r2SCAN meta-GGA predicts that LiGdO2 in Pnma has a volume of 11.6 Å³/atom.
r2SCAN meta-GGA gives Cs2HgPtF6 in Fm-3m a volume of 21.7 Å³/atom.